| Compound | System | Method | Remark | Shortest bond from adsorbate O to surface Ga [Å] | Shortest interfacial O–O bond (adsorbate–surface) [Å] |
|---|---|---|---|---|---|
| atomic O adsorbed on fluorinated β-Ga2O3(010), with 2.9 terminal F and 8.7 bridging F per nm² | coverage 0.73 per nm² | r2SCAN+rVV10 | the surface is metastable, as it has a lower form; a bond of the surface opens | 1.83 | 1.47 |